DFT results

Within r2SCAN+rVV10, the InSnSiAs (10-11) surface (R3m, No. 160) (remark: may be polar) is found to have a surface energy per unit area of 1.04 J/m2.
The (20-1) surface of CsRbZrTe3 (P21/c) was studied in DFT (r2SCAN) (remark: perhaps lowered by a distortion), where its surface energy per unit area equals 0.25 J/m2.
Within DFT (r2SCAN), the (4-3-11) surface of K7Th6F31 (R3) is found to have a surface energy per unit area of 0.46 J/m2.
the LiCaSbSiO6 (210) surface (P4_2/n, No. 86) was studied in DFT (r2SCAN), where its surface energy per unit area equals 1.13 J/m2.
The (310) surface of columbite-type NiV2O6 (Pbcn) was studied in r2SCAN+U, where its surface energy per unit area equals 0.80 J/m2.
Within r2SCAN+rVV10, the (10-1) facet of (C2H6)(CH4)(HCl)2(PCl2F) (P1, No. 1) is found to have a surface energy per unit area of 0.10 J/m2.
Within DFT (r2SCAN), the ScGaS3 (11-20) surface (P6_1, No. 169) is found to have a surface energy per unit area of 0.53 J/m2.
the YRu3B2 (21-30) surface (P6/mmm, No. 191) was studied in r2SCAN+rVV10, where its surface energy per unit area equals 2.69 J/m2.
The (102) surface of CaPrCo4P4 (P4/mmm) was studied in DFT (r2SCAN), where its surface energy per unit area equals 1.31 J/m2.
Within DFT (r2SCAN), the Zr2CN (001) surface (P4/mmm, No. 123) is found to have a surface energy per unit area of 1.65 J/m2.
the Hg4Sn23 (321) surface (I-43m, No. 217) was studied in r2SCAN+rVV10 (remark: perhaps lowered by a distortion), where its surface energy per unit area equals 0.69 J/m2.
Within r2SCAN+rVV10, the HfRhBi (101) surface (Pnma, No. 62) is found to have a surface energy per unit area of 1.02 J/m2.
Within DFT (r2SCAN), the Ba2YGaO5 (101) surface (P2_1/c, No. 14) is found to have a surface energy per unit area of 1.19 J/m2.
the Nb5ReNi2B6 (311) surface (Amm2, No. 38) (spin polarization neglected) was studied in DFT (r2SCAN), where its surface energy per unit area equals 3.06 J/m2.
Within DFT (r2SCAN), the Ti3AlN (001) surface (Cmcm, No. 63) is found to have a surface energy per unit area of 2.12 J/m2.
the tetragonal germanium disulphide (110) surface (I-42d, No. 122) was studied in r2SCAN+rVV10, where its surface energy per unit area equals 0.60 J/m2.